DFT results

TiN(001)/m-HfO2(010)/TiN(001) stack with 3.7 extra O atoms per nm², Ti atom (bonded to 4 N at 1.96 to 2.12 Å and 1 O at 2.09 Å; 3.2 Å from the defect's centre; in the electrode's outer plane) at Al on N's site (2.4 Å into the monoclinic HfO2(010) from the electrode's outer plane) in a stack
functional: PBEsol ΔSCF on r2SCAN geometries
remark: atoms' shifts narrowly missed their lab check; one small model of the interface; includes a wider rearrangement of the stack; atoms move off their sites
Ti 2p3/2 binding energy relative to the Fermi level, calibrated to one measured line: 455.61 eV
E_B(Ti 2p) − mean E_B(Ti 2p, defect-free electrode interior): 0.18 eV
Ti 2p core-level shift in the initial-state approximation, relative to the average for atoms inside the electrode in the absence of the defect: 0.16 eV
ΔE_B(Ti 2p), final-state component, with zero at the mean line inside the electrode of the defect-free stack: 0.02 eV

HBr-adsorbed bixbyite In2O3(111) (0.6 HBr/nm², initially bare), reaction HBr(g) → HBr(surface, split or whole), surface unit cell of 1.78 nm²
functional: HSE06//r2SCAN+rVV10
remark: not checked against measurements
coverage-averaged reaction energy, 0 → this coverage: -2.68 eV

reactant-side complex (gas-phase ligand exchange, SiCl(CH3)3 + AlH3 → SiH(CH3)3 + AlH2Cl), singlet state
functional: r2SCAN-D4//ωB97X-D3(BJ)
remark: not checked against measurements
relative enthalpy ΔH at 298 K (isolated reactants taken as zero): -49.0 kJ mol⁻¹

magnesium- and zirconium-codoped wurtzite GaN, with 25% and 25% of cation sites occupied, respectively, cell and ions relaxed to zero stress, single Ga24Mg12Zr12N48 SQS cell
functional: HSE06 hybrid DFT
remark: this method missed its lab check
calculated band gap E_g (counting any defect levels): 2.98 eV